Computed values

Formula  Symmetry  Functional  Result
NiRhSb  P4/nmm  r²SCAN  phonon-limited resistivity at 300 K 13.0 μΩ cm
Zn₂Cu₂Ca₃P₄  P3̄m1  HSE06  theoretical smallest direct gap 1.085 eV